First-principles data

formula; space group; case; theory; result
Sc4RuCu2Ga; R-3m; (10-11) surface, ending in half a plane of Ga over Sc; r²SCAN; Δz of surface Ga (positive away from the slab center) -0.23 Å
triclinic K6Pb2O5; P-1; (203) surface plane, PbO termination above K12Pb2O8; r²SCAN; "Δz of surface Pb (positive away from the slab center) 0.26 Å; Δz of surface O (positive away from the slab center) -0.18 Å"
trigonal SrAl2Ge2; P-3m1; (0001) surface plane, Al termination above Ge; r²SCAN; Δz of surface Al (positive away from the slab center) -0.18 Å
orthorhombic TiTa2C3; Immm; (011) surface plane, a half-occupied layer of Ti termination above C; r²SCAN; Δz of surface Ti (positive away from the slab center) -0.18 Å
orthorhombic Ti3Sn7O20; Cmmm; (010) surface plane, 5 O termination above Ti3Sn7O10; r²SCAN; Δz of surface O (positive away from the slab center) 0.02 Å
rhombohedral Al2(CN2)3; R-3c; (01-12) surface plane, N termination above C; r²SCAN; Δz of surface N (positive away from the slab center) -0.19 Å
ZrAu3; Pmmn; (021) surface, ending in ZrAu3 over ZrAu3; r²SCAN; Δz of surface Zr (positive away from the slab center) -0.33 Å
rhombohedral magnesium zirconate (MgZrO3); R3c; (11-20) surface plane, a half-occupied layer of O termination above O, a half-occupied layer of O and Mg2Zr2; r²SCAN; Δz of surface O (positive away from the slab center) -0.98 Å
orthorhombic BaSrSn; Pnma; (001) surface plane, Ba termination above Sn; r²SCAN; Δz of surface Ba (positive away from the slab center) -0.08 Å
tetragonal SmMg2H7; P41212; (001) surface plane, a half-occupied layer of H termination above Mg, H, SmH3, H, Mg, 2 H, Mg, H, SmH3, H, Mg, 2 H, Mg, H, SmH3, H, Mg and 2 H; r²SCAN; Δz of surface H (positive away from the slab center) 0.32 Å
Hf4NbC4; I4/m; (110) surface, ending in half a plane of Nb over HfC; r²SCAN; Δz of surface Nb (positive away from the slab center) -0.26 Å
monoclinic tellurium dioxide (TeO2); C2; (001) surface plane, a half-occupied layer of O termination above O and Te; r²SCAN; Δz of surface O (positive away from the slab center) -1.04 Å
α-gadolinium metaborate; -; (10-1) surface plane, 2 O termination above B; r²SCAN; Δz of surface O (positive away from the slab center) -0.12 Å
tetragonal YCuOTe; P4/nmm; (001) surface plane, a half-occupied layer of Cu termination above Te; r²SCAN; Δz of surface Cu (positive away from the slab center) -1.25 Å
tetragonal GdSnO; P4/nmm; (101) surface plane, Sn termination above O; r²SCAN; Δz of surface Sn (positive away from the slab center) -0.38 Å
tetragonal Nb3Si; -; (110) surface plane, Nb termination above Nb, Nb and Si; r²SCAN; Δz of surface Nb (positive away from the slab center) -0.27 Å
cubic NpPd3; Pm-3m; (110) surface plane, a half-occupied layer of Pd termination above NpPd; r²SCAN; Δz of surface Pd (positive away from the slab center) -0.25 Å
orthorhombic Ba2ZnBi2; Ibam; (010) surface plane, Ba termination above Bi; r2SCAN+rVV10; Δz of surface Ba (positive away from the slab center) -0.06 Å
ScCo2Si2; I4/mmm; (103) surface, ending in Co over Si; r²SCAN; Δz of surface Co (positive away from the slab center) -0.19 Å
La2Ni2In; Pbam; (010) surface, ending in La over Ni; r²SCAN; Δz of surface La (positive away from the slab center) -0.03 Å
monoclinic La5Ru2; C2/c; (100) surface plane, La termination above Ru; r²SCAN; Δz of surface La (positive away from the slab center) -0.16 Å
cubic ZrRuIrGa; F-43m; (100) surface plane, a half-occupied layer of RuIr termination above ZrGa; r²SCAN; "Δz of surface Ru (positive away from the slab center) -0.30 Å; Δz of surface Ir (positive away from the slab center) -0.31 Å"
orthorhombic bismuth niobate (BiNbO4); Cmc21; (010) surface plane, O termination above Bi; r²SCAN; Δz of surface O (positive away from the slab center) -0.14 Å
AuSn; P21/m; (001) surface, ending in Au over Sn; r²SCAN; Δz of surface Au (positive away from the slab center) -0.11 Å
K2AgBi; Cmcm; (110) surface, ending in K over Bi; r2SCAN+rVV10; Δz of surface K (positive away from the slab center) -0.45 Å
tetragonal Ru3Si; P4/mmm; (102) surface plane, Ru termination above RuSi; r²SCAN; Δz of surface Ru (positive away from the slab center) -0.12 Å
Heusler ScPt2In; -; (110) surface plane, ScPt2In termination above ScPt2In; r²SCAN; "Δz of surface Sc (positive away from the slab center) -0.06 Å; Δz of surface Pt (positive away from the slab center) -0.17 Å; Δz of surface In (positive away from the slab center) 0.21 Å"
Y2Si2O7; Pnma; (010) surface, ending in Y over 2 O; r²SCAN; Δz of surface Y (positive away from the slab center) -0.49 Å
Ba2Mg2P3; C2/m; (100) surface, ending in Ba over P; r2SCAN+rVV10; Δz of surface Ba (positive away from the slab center) -0.31 Å
monoclinic Y4Co2InGe4; C2/m; (100) surface plane, a half-occupied layer of In termination above Ge; r²SCAN; Δz of surface In (positive away from the slab center) -0.13 Å
orthorhombic NiSbF; Pmmn; (100) surface plane, NiSbF termination above NiSbF; r²SCAN; "Δz of surface Ni (positive away from the slab center) -0.91 Å; Δz of surface Sb (positive away from the slab center) 0.03 Å; Δz of surface F (positive away from the slab center) 0.58 Å"
orthorhombic Ba3GaSb3; Pnma; (010) surface plane, 2 Ba termination above 2 Sb; r2SCAN+rVV10; Δz of surface Ba (positive away from the slab center) -0.09 Å